When C6H6Cl2FeN2S2 [#15] is calculated with r2SCAN+rVV10, the C11 is 37.4 GPa, the C12 is 6.7 GPa, the C13 is 22.0 GPa, the C22 is 37.2 GPa, the C23 is 9.5 GPa and the C33 is 26.5 GPa.